DFT results

Within r²SCAN, trigonal TiMoTaC3 (space group P3m1, trigonal) (-1% uniaxial strain along [0001]) is found to have an electronic DOS in a window of about ±0.2 eV centered on the Fermi energy of 0.387 states/eV per atom, an energy difference ΔE with respect to the unstrained lattice of 1.489 meV per atom and a σ (uniaxial, tension positive) of -4.561 GPa.
ScIrCoGe (space group F-43m) (at 10 GPa) was studied in optB88-vdW, where its electronic DOS in a window of about ±0.2 eV centered on the Fermi energy equals 0.327 states/eV per atom, its mean carrier speed at the Fermi energy equals 4.320 10⁵ m/s, its degree of spin polarisation around E_F equals 84.04 % and its maximum local spin moment equals 0.913 μB.